DFT results

crystal, space group, case, theory, remark, result
MnZn3Te4, R3m, spins 120° spiral, HSE06, "doubtful: the k-mesh, or the interpolation on it, may be too coarse", energy difference ΔE with respect to the FM-initialised solution -7.199 meV per Mn atom
C26H8I2F14N2O4, P-1, -, OFR2, -, CBM effective mass 3.48 m₀